Simulation summary

At the PET-OMAD-S (machine-learned potential) level, neutral antisite Sc on the Ga sublattice (site 1 of 2) in Au1 Ga3 Sc4 (space group P4/mmm, #123) (32-atom simulation cell, with respect to the elemental phases) shows a formation energy of 1.45 eV. According to HLE16, Ca4 Ge1 S5(100) (space group I4, #79) (13.3 Å thick film) has an ionization potential of 5.52 eV.